compound	symmetry	case	theory	remark	result
GaAl$_{6}$N$_{3}$P$_{4}$	R3m, no. 160	neutral Ga$_{Al}$ defect (site 5 of 6), 42-atom cell, μ$_{i}$ = μ$_{i}$(pure element)	LDA	doubtful: it includes the strain energy of another functional's geometry	formation enthalpy 0.48 eV
SrSn$_{4}$	C2/c, no. 15	Sb$_{Sn}$ defect (11-fold site), site fraction 1/24	HISS	-	density of electronic states g(E) within roughly 0.4 eV on either side of the Fermi level 0.394 states/eV per atom